Calculated properties

TiMoN2 (space group Pmm2, orthorhombic) | MACE-MPA-0 (machine-learned potential) | lowest optical phonon at the zone centre (negative if imaginary): 195.2 cm⁻¹
TiSiO4 (space group Cmmm, orthorhombic) | DFT-PBE | lowest optical phonon at the zone centre (negative if imaginary): 25.52 cm⁻¹
B2 TiZn (space group Pm-3m), +0.8% biaxial strain in the (001) plane | WC | lowest optical phonon at the zone centre (negative if imaginary): 228.8 cm⁻¹
Ti2TaNbAl12 (space group Pmmm, orthorhombic) | SevenNet-l3i5 (machine-learned potential) | lowest optical phonon at the zone centre (negative if imaginary): 98.82 cm⁻¹